Simulation summary

formula	space group	functional	result
Pd$_2$SnSb	P-6m2	DFT-r2SCAN	field gradient Vzz (Pd) -6.57 ×10²¹ V/m²; field gradient's asymmetry (Pd) 0.00; quadrupole coupling size (Pd) 105 MHz; highest NQR line (Pd) 31.5 MHz; field gradient Vzz (Sn) 6.99 ×10²¹ V/m²; field gradient's asymmetry (Sn) 0.00
MnSb$_4$O$_{12}$	P1	r2SCAN+U	elastic constant (C24) -16.9 GPa; elastic constant (C25) 1.4 GPa; elastic constant (C26) 13.4 GPa; elastic constant (C34) -21.7 GPa; elastic constant (C35) -1.0 GPa; elastic constant (C36) -11.8 GPa
Ba$_3$YTc$_2$O$_9$	P6$_3$/mmc	DFT-r2SCAN	states at the Fermi level 0.39 per eV per atom
CsTlAsH	P3m1	r2SCAN+rVV10	electron density of states mass 0.32 m_e; effective density of conduction states at 300 K 4.4e+18 per cm³; distance to the next conduction band 1.98 eV; hole mass 0.89 m_e; hole density of states mass 1.4 m_e; effective density of valence states at 300 K 4e+19 per cm³
MgMnSe$_2$	P-4m2	GW (G0W0 from r2SCAN)	computed band gap 3.88 eV
La$_2$Mn$_3$RhP$_4$	P-4m2	r2SCAN+SOC	magnetic anisotropy constant -0.91 MJ/m³; magnetic anisotropy energy -0.35 meV per magnetic atom; spin magnetisation 0.24 T
Ag$_6$BrF$_7$	R3	DFT-HSE06	computed least direct gap 0.30 eV; computed band gap with spin-orbit coupling 0.24 eV; computed least direct gap with spin-orbit coupling 0.27 eV
CuSH	P21	DFT-HSE06	computed band gap 2.76 eV
Bi(SH)S	Pnma	r2SCAN+rVV10	volume 21.0 Å³/atom
EuV2O6(IO3)	Pbcm	DFT-r2SCAN	nearest neighbours (V–O) 1.64 Å; nearest neighbours (I–O) 1.79 Å; nearest neighbours (Eu–O) 2.35 Å
Mn$_3$GeC	Pm-3m	DFT-r2SCAN	bulk modulus 99 GPa
Zr2CuAg	P4mm	DFT-r2SCAN	permittivity at 633 nm (ε1) 5.8; permittivity at 633 nm (ε2) 27